Calculated properties

Task: estimate the transition-state theory on r2SCAN+rVV10 result for the reaction Ru(cymene)(chd) → C16H21Ru* + H* (by C-H scission; Ru(cymene)(chd) = (1,3-cyclohexadiene)(p-cymene)ruthenium) at a full inhibitor layer of aniline (bound by aniline → C6H6N* + ½ H2; 1.9 per nm²), less one molecule per cell, on clean (0001) facet of Ru (1.57 nm² periodic slab, gas held at 10 Pa) (remark: not checked against measurements; a higher saddle may lie on the way; crowded by its periodic images; with estimated vibrations).
Answer: Arrhenius activation energy of the reaction from the adsorbed state (250 °C) 0.42 eV, log10 of the prefactor of the reaction from the adsorbed state in s⁻¹ (250 °C) 13.1 and log10 of the rate constant of the reaction from the adsorbed state in s⁻¹ (250 °C) 9.1

Q: What does transition-state theory on ωB97M-V//r2SCAN+rVV10 give for the reaction N-H* + Ru(EtCp)2 → N-Ru(EtCp)* + EtCpH (Ru(EtCp)2 = bis(ethylcyclopentadienyl)ruthenium) at a full inhibitor layer of CF3COOH (bound by CF3COOH + NH2* → C2O2F3* + NH3; 3.4 per nm²), less one molecule per cell, on amorphous Si3N4 film surface with NH2 and NH site densities of 4.3 and 4.3 nm⁻², respectively (1.16 nm² periodic slab, gas held at 10 Pa) (remark: not checked against measurements; its edge-sharing tetrahedra may be unusually reactive; one patch of a glass that a learned potential made; the slab has a lower form; with estimated vibrations)?
A: The Arrhenius activation energy of the reaction from the adsorbed state (250 °C) is 3.25 eV, the log10 of the rate constant of the reaction from the adsorbed state in s⁻¹ (250 °C) is -18.4, the log10 of the reverse rate constant in s⁻¹ (250 °C) is 6.1, the Arrhenius activation energy of desorption of the gaseous product (250 °C) is 0.87 eV, the log10 of the rate constant of desorption of the gaseous product in s⁻¹ (250 °C) is 10.0 and the log10 of the reaction probability per collision (250 °C) is -28.3.

Q: What does transition-state theory on r2SCAN+rVV10 give for the reaction O-H* + Ru(PhEt)(Et-chd) → O-Ru(PhEt)(Et-chd·H)* (Ru(PhEt)(Et-chd) = (1-ethyl-1,4-cyclohexadiene)(ethylbenzene)ruthenium) at a full inhibitor layer of bis(dimethylamino)dimethylsilane (bound by SiMe2(NMe2)2 + H* → SiC4H12N* + C2H7N; 0.7 per nm²) on amorphous SiO2 with a methylated surface, used as a model of SiOCH, having 2.8 Si-CH3 and 1.4 OH per square nanometer (1.45 nm² periodic slab, gas held at 10 Pa) (remark: not checked against measurements; one patch of a glass that a learned potential made; the slab may have a lower form; with estimated vibrations)?
A: The Arrhenius activation energy of the reaction from the adsorbed state (250 °C) is 1.85 eV, the log10 of the prefactor of the reaction from the adsorbed state in s⁻¹ (250 °C) is 12.6, the log10 of the rate constant of the reaction from the adsorbed state in s⁻¹ (250 °C) is -5.2, the log10 of the reverse rate constant in s⁻¹ (250 °C) is 1.8 and the log10 of the forward rate per site in s⁻¹, ignoring the reverse reaction (250 °C) is -14.4.

Task: estimate the transition-state theory on optB88-vdW//r2SCAN+rVV10 result for the reaction [C6H6N]* + HfI4 → I* + [C6H6N]HfI3 at a full inhibitor layer of aniline (bound by aniline + OH* → C6H6N* + H2O; 4.2 per nm²), less one molecule per cell, on a-HfO2 with an OH site density of 6.7 sites/nm² (1.19 nm² periodic slab, gas held at 10 Pa) (remark: not checked against measurements; from a constrained structure, not a true saddle; one patch of a glass that a learned potential made; the constraint may raise the top; with estimated vibrations).
Answer: Arrhenius activation energy of the reaction from the adsorbed state (250 °C) 0.84 eV, log10 of the rate constant of the reaction from the adsorbed state in s⁻¹ (250 °C) 4.2 and log10 of the reaction probability per collision (250 °C) -6.3

Q: What does transition-state theory on optB88-vdW//r2SCAN+rVV10 give for the reaction Hf(NEtMe)4 → C12H31HfN4* + H* (by C-H scission; Hf(NEtMe)4 = tetrakis(ethylmethylamido)hafnium) at a full inhibitor layer of (dimethylamino)trimethylsilane (bound by SiMe3(NMe2) → SiC5H14N* + ½ H2; 2.0 per nm²), less one molecule per cell, on clean (110) facet of W (1.48 nm² periodic slab, gas held at 10 Pa) (remark: not checked against measurements; with estimated vibrations)?
A: The Arrhenius activation energy of the reaction from the adsorbed state (250 °C) is 0.52 eV, the log10 of the rate constant of the reaction from the adsorbed state in s⁻¹ (250 °C) is 8.1, the log10 of the reverse rate constant in s⁻¹ (250 °C) is -1.5 and the log10 of the reaction probability per collision (250 °C) is 0.0.

Q: What does transition-state theory on optB88-vdW//r2SCAN+rVV10 give for the reaction O-H* + MoO2Cl2 → O-MoO2Cl* + HCl at a full inhibitor layer of benzotriazole (bound by benzotriazole + OH* → C6H4N3* + H2O; 3.6 per nm²), less one molecule per cell, on amorphous Al2O3 with 7.2 OH per nm² (1.11 nm² cell, gas at 10 Pa) (remark: not checked against measurements; one patch of a glass that a learned potential made; the slab has a lower form; with estimated vibrations)?
A: The Arrhenius activation energy of the reaction from the adsorbed state (400 °C) is 0.97 eV, the log10 of the rate constant of the reaction from the adsorbed state in s⁻¹ (400 °C) is 6.0, the log10 of the reverse rate constant in s⁻¹ (400 °C) is 11.2 and the log10 of the reaction probability per collision (400 °C) is -2.5.